Q: What does r²SCAN + T-matrix and Boltzmann transport give for Sn_C in 3C-SiC (F-43m, cubic) (neutral charge state) (remark: this method missed its lab check; may not be converged in the phonon mesh)?
A: The lattice thermal conductivity at 300 K for a defect concentration of 1 × 10¹⁷ cm⁻³ is 499 W/m-K, the kL (300 K, defect conc. 1e18 cm⁻³) is 468 W/m-K, the κph (T = 300 K, n_def = 1 × 10¹⁹ cm⁻³) is 366 W/m-K and the lattice heat conductivity for 1 × 10²⁰ defects per cubic centimetre at 300 K is 181 W/m-K.